ZrCu$_{2}$Cd intermetallic (Fm$\bar{3}$m)
functional: r2SCAN
E$_{f}$: -0.17 eV per atom

ScCd$_{8}$Al$_{7}$Sb$_{8}$Te$_{8}$ (P1)
functional: HSEsol
E$_{f}$: -0.41 eV per atom